Compound; System; Functional; Remark; Thermodynamic threshold (T = 0 K) [eV]
fragmentation of gaseous WCl5(NH2) into WCl5 and NH2⁻ upon electron capture; -; ωB97M-V//ωB97X-D3(BJ); not checked against measurements; 1.42
gas-phase dissociative ionization e⁻ + SiCl3(NHtBu) → SiCl2(NHtBu) + Cl⁺ + 2 e⁻; -; r2SCAN-D4//ωB97X-D3(BJ); not checked against measurements; 17.64
the gas-phase dissociative electron attachment e⁻ + CF2BrI → CF2I⁻ + Br; -; CCSD(T)//ωB97X-D3(BJ); not checked against measurements; 0.17
gas-phase ion-pair dissociation e⁻ + CF3COOH → CF2C(O)OH⁺ + F⁻ + e⁻; parent molecule: trifluoroacetic acid; CCSD(T)//ωB97X-D3(BJ); not checked against measurements; 10.62